DFT results

crystal  system  theory  remark  isotropic hyperfine parameter a for In-115 [MHz]  ¹¹⁵In hyperfine interaction along the principal axis of weakest coupling [MHz]  principal ¹¹⁵In hyperfine coupling constant of intermediate magnitude [MHz]  principal value of A(¹¹⁵In) with the largest magnitude [MHz]
underdense amorphous InGaZnO4 of density 5.53 g/cm³  In atom (neighbours O at 2.05, 2.18, 2.20 and 2.31 Å; nearest metal Zn at 3.04 Å; 1.93 Å from the defect) with the most spin in its sphere at an O vacancy holding one H (charge 0; as H on metal; the missing O was bonded to 2 In and 1 Zn; nearest metals In at 1.9 Å, In at 2.3 Å, Zn at 2.4 Å, In at 3.2 Å and Zn at 3.3 Å)  LAK on r2SCAN geometries  not checked against measurements; a learned potential made the glass; the isotropic part lacks core polarization; this form is never the stable one in HSE06  4827  4718  4719  5045